We ran WC on InI [Cmcm] and found that its computed band gap is 1.19 eV.